When CoMn (R-3m, rhombohedral) (-1% uniaxial strain along [11-20]) is calculated with DFT-PBE (remark: doubtful), the net moment is 0.32 μB per atom. We ran MACE-MPA-0+D3(BJ) (machine-learned potential) on In4SSeTe2 (Pm, monoclinic) and found that its shear modulus (Hill average) is 11.69 GPa, its Young's modulus (Hill average) is 29.93 GPa and its Poisson's ratio (Hill average) is 0.281. We ran PBEsol+D3(BJ) on chalcopyrite CuGaSe2 (I-42d, tetragonal) (remark: without LO-TO splitting) and found that its top optical phonon is 258 cm⁻¹. When it is measured, the highest zone-centre phonon is 273 cm⁻¹ (chalcopyrite, single crystal, E mode, Raman). We ran DFT-PBE on spinel CdS4Sc2 and found that its energy of formation is -1.56 eV per atom.